Computed values

Within HSE06, MgC2 (No. 12) is found to have a mean distance from the Mg site to its 9 nearest neighbours of 2.473 Å.